Calculated properties

Within r²SCAN+rVV10, the reaction O-SnMe(NMe2)2* + NH3 → O-SnMe(NH2)(NMe2)* + HNMe2 (co-reactant's ligand exchange; following O-H* + SnMe(NMe2)3 → O-SnMe(NMe2)2* + HNMe2; the grafted Sn is bonded to one O of the surface) on hydroxylated α-cristobalite SiO₂(101) (single silanols, 4.9 OH/nm²) (1.63 nm² surface cell) is found to have an ε_HOMO of the starting slab relative to the vacuum level of -5.52 eV, an energy of the slab's lowest unoccupied state relative to the vacuum level before reaction of -1.29 eV and an out-of-plane dipole moment change per cell from the starting surface to the transition state (outward positive) of 0.06 e Å.